1. PaPt8 (I4/mmm): r2SCAN meta-GGA net magnetic moment μ 0.00 μB/atom
2. CuPS (Pnma): r2SCAN meta-GGA net magnetic moment μ 0.00 μB/atom
3. WGa15Ge4Sb8Te4 (Cm): r2SCAN+rVV10 net magnetic moment μ 0.00 μB/atom
4. ZrRh (Pnma): r2SCAN meta-GGA net magnetic moment μ 0.00 μB/atom